At the PET-OMAD-S (machine-learned potential) level, GaPtTi4 (I422, No. 97) shows a K_0 of 133 GPa.
At the SevenNet-l3i5 (machine-learned potential) level, CaGeSeO6 (P312, No. 149) shows a K_0 of 109 GPa.
According to PET-OMat-S (machine-learned potential), GeBi2Se4 (R-3m, No. 166) has a K_0 of 37 GPa.
At the r2SCAN meta-GGA level, TaLaMg2O6 (R3, No. 146) shows a K_0 of 132 GPa.
According to SevenNet-0 (machine-learned potential), Hf4MgN2Te (P-6m2) has a K_0 of 125 GPa.
At the GGA-PBEsol level, TlRhFeZr (F-43m, No. 216) shows a K_0 of 181 GPa.
At the EAM (force field) level, Al5CuAg2 (Cmmm, No. 65) shows a K_0 of 103 GPa.
At the GGA-PBEsol level, PuCaO4 (R-3m, No. 166) shows a K_0 of 147 GPa.
At the PET-OMat-S (machine-learned potential) level, AlTaCo2 (P4/mmm, No. 123) (using the Ti2TaAl cell parameters) shows a K_0 of 41 GPa.
According to GGA-PBEsol, Ni3Co4Ir (P3m1, No. 156) has a K_0 of 248 GPa.
According to PET-OMat-S+D3(BJ) (machine-learned potential), Hf3ZrS7Se (P3m1) has a K_0 of 41 GPa.
According to SevenNet-l3i5 (machine-learned potential), GaV2O6 (C2/m, No. 12) has a K_0 of 122 GPa.